DFT results

Within r²SCAN+rVV10, one Xe atom in amorphous GeS2 (at one cell's bottleneck, in a ring of 12 Ge and 12 S atoms, centred 2.73 Å from the nearest atom of the undisturbed glass, closest contact Xe to S 3.35 Å) (remark: not checked against measurements; a learned potential made the glass; the top is approximate, as no saddle converged) is found to have a barrier to permeation (highest point of the easiest path through the glass, relative to the free gas) of 0.52 eV, a barrier to diffusion (highest point of the easiest path through the glass, relative to the lowest site) of 0.90 eV and a zero-point correction to the barrier to permeation of 0.01 eV.
One Xe atom in hydrogenated a-SiCN containing 21 atom % H (Si₄₆N₃₂C₂₆H₂₈ supercell) (at one cell's bottleneck, in a ring of 11 Si, 4 C and 7 N atoms, centred 1.66 Å from the nearest atom of the undisturbed glass, closest contact Xe to H 2.37 Å) was studied in r²SCAN+rVV10 (remark: not checked against measurements; the glass is a bond-switching model; counted from a lower form of the glass), where its barrier to permeation (highest point of the easiest path through the glass, relative to the free gas) equals 3.91 eV, its barrier to diffusion (highest point of the easiest path through the glass, relative to the lowest site) equals 4.28 eV and its zero-point correction to the barrier to permeation equals 0.02 eV.